DFT results

When the 99Ru Mössbauer spectrum of hexagonal Zr3Ru3Ge2Si (P-62m, no. 189) is calculated with DFT (r2SCAN), the chemical isomer shift of Ru relative to ruthenium metal is -0.30 mm/s, the nuclear quadrupole coupling constant of ruthenium is 0.16 mm/s, the Vzz(Ru) is 2.01 ×10²¹ V/m² and the asymmetry parameter of the electric field gradient at Ru is 0.51.
We ran DFT (r2SCAN) on cubic AuCdSb (F-43m, no. 216) and found that its ε2 at 0.5 eV excluding the intraband (Drude) term is 22, its ε2 at 0.75 eV excluding the intraband (Drude) term is 22, its ε2 at 1 eV excluding the intraband (Drude) term is 17, its ε2 at 1.25 eV excluding the intraband (Drude) term is 20, its ε2 at 1.5 eV excluding the intraband (Drude) term is 19 and its ε2 at 2 eV excluding the intraband (Drude) term is 20.
We ran DFT (r2SCAN) on tetragonal Li6Po2Se (I4/mmm, no. 139) and found that its energy above the convex hull is 26 meV per atom, its cohesive energy (E_coh) is 2.94 eV per atom, its ρ is 4.40 g/cm3 and its formation energy with SOC is -1.064 eV per atom.
When Li2GeAs2 (P21/c) is calculated with hybrid DFT (HSE06), the calculated VBM–CBM gap is 1.32 eV.
When rhombohedral CsHf2(AsO4)3 (R-3c, no. 167) is calculated with DFT (r2SCAN), the DOS effective mass md* of the conduction band is 0.55 m₀, the Nc at 300 K is 1e+19 cm⁻³, the energy separation to the next conduction band is 0.63 eV, the effective mass of a hole (m*h) is 11 m₀, the valence-band density-of-states effective mass is 7.2 m₀ and the 300 K effective density of valence-band states NV is 4.9e+20 cm⁻³.
When Rh5GaB2 (Immm) is calculated with DFT (r2SCAN), the shear modulus of elasticity is 81.2 GPa, the elastic modulus (E) is 219 GPa, the Poisson's ratio is 0.35, the ρ is 10.3 g/cm3, the bulk modulus (K) is 234 GPa and the universal anisotropy is 1.2.
When tetragonal TiMoN (P4/nmm, no. 129) is calculated with DFT (r2SCAN), the density of electronic states at εF is 0.52 per eV per atom.
We ran DFT (r2SCAN) on orthorhombic CaAuInGa (Cmc21, no. 36) and found that its gallium 4s occupation number per atom is 1.3, its occupied Ga 4s band centre relative to EF is -6.32 eV, its gallium 4p occupation number per atom is 2.6 and its occupied Ga 4p band centre relative to EF is -2.92 eV.
When tetragonal NaLi2TcO4 (I-42m, no. 121) is calculated with r2SCAN shifted to the HSE06 gap, the absorption threshold for vertical transitions at α = 1 μm⁻¹ is 3.14 eV, the calculated absorption onset energy minus bandgap is 0.19 eV, the absorption threshold for vertical transitions at α = 10 μm⁻¹ is 3.21 eV, the α_direct at λ = 589 nm is 0.00 per μm and the theoretical maximum power conversion efficiency of a 0.5 μm thick solar cell from direct absorption is 3.0 %.
We ran DFT (r2SCAN) on Sc2V4Fe3C3 (C2/c) and found that its Sc 3d partial density of states at the Fermi level per eV per Sc atom is 0.40, its V 3d partial density of states at the Fermi level per eV per V atom is 0.75, its Fe 3d partial density of states at the Fermi level per eV per Fe atom is 0.51 and its C 2p partial density of states at the Fermi level per eV per C atom is 0.077.
We ran r2SCAN+rVV10 on CsV2S3 (Cmcm) and found that its nearest-neighbour bond length d(V–S) is 2.25 Å and its nearest-neighbour bond length d(Cs–S) is 3.61 Å.
When tetragonal Fe2Pt9Zn (P4/mmm, no. 123) is calculated with r2SCAN + SOC, the Fe orbital moment for magnetization along the c axis is 0.039 μB and the Fe orbital moment for magnetization along the b axis is 0.048 μB.